With harmonic transition-state theory on r²SCAN+rVV10//rev-vdW-DF2, we obtain for the reaction Ir(hfac)(CO)2* → Ir(hfac)(CO)* + CO* on Ir(111) precovered with 5.0 O per nm² (1.61 nm² cell, hfac: hexafluoroacetylacetonate) (remark: the same calculation in rev-vdW-DF2 missed its lab check on clean surfaces' barriers; may be too fast, as any rise to the separated fragments isn't counted) a log₁₀ of the forward rate constant k_f (s⁻¹) at 200 °C of 7.6, a log₁₀ of the forward rate constant k_f (s⁻¹) at 300 °C of 8.5, a log₁₀ of the forward rate constant k_f (s⁻¹) at 400 °C of 9.2 and a decadic logarithm of the reactive sticking coefficient at 300 °C in the absence of blocking by the layer of 0.0.